Within PET-OMAD-S (machine-learned potential), MgRh₂Al [P4/mmm] is found to have a shear modulus (Hill average) of 85.44 GPa, a Young's modulus (Hill average) of 215.5 GPa, an elastic constant C11 of 272.2 GPa, an elastic constant C12 of 101.2 GPa, an elastic constant C13 of 96.14 GPa and an elastic constant C33 of 226.4 GPa.
Co₆CuAg [Pmm2] was studied in SevenNet-0 (machine-learned potential), where its shear modulus (Hill average) equals 57.77 GPa, its Young's modulus (Hill average) equals 155.4 GPa, its highest zone-centre vibration of the computed cell equals 254.9 cm⁻¹, its Poisson's ratio (Hill average) equals 0.345, its longitudinal speed of sound in a polycrystal equals 5.151 km/s and its transverse speed of sound in a polycrystal equals 2.507 km/s.
Within PET-MAD-S 1.6 (machine-learned potential), Ir2AuZn3 [P4/mmm] is found to have a shear modulus (Hill average) of 69.22 GPa, a Young's modulus (Hill average) of 183.1 GPa, an elastic constant C11 of 229.1 GPa, an elastic constant C12 of 148.3 GPa, an elastic constant C13 of 133.4 GPa and an elastic constant C33 of 262.6 GPa.
Within PET-OMAD-S (machine-learned potential), Pd₁₀Au₂In₃Bi [Pmmm] is found to have a shear modulus (Hill average) of 54.96 GPa, a Young's modulus (Hill average) of 147.3 GPa, a highest zone-centre vibration of the computed cell of 192.8 cm⁻¹, an energy of mixing from Pd5AuIn2 and Pd5AuBi2 in the I4/mmm structure of -14.66 meV/atom, a Poisson's ratio (Hill average) of 0.340 and a longitudinal speed of sound in a polycrystal of 4.199 km/s.